gaseous Hf(NMe2)3(OSiH3), name: tris(dimethylamido)(siloxo)hafnium by PBE0-D3(BJ)//ωB97X-D3(BJ) (remark: not checked against measurements) => ionization energy without geometry relaxation 7.55 eV, adiabatic ionization potential 6.95 eV